Calculated properties

compound & space group & case & method & E$_{rel}$ (reference: P3m1 ordering, 6% unlike pairs) [meV per atom] \\
\hline
ordered MoSe$_{1.5}$Te$_{0.5}$ & P3m1, No. 156 & P3m1-ordered, unlike-pair fraction 24% & PET-OMat-S+D3(BJ) (machine-learned potential) & -0.301 \\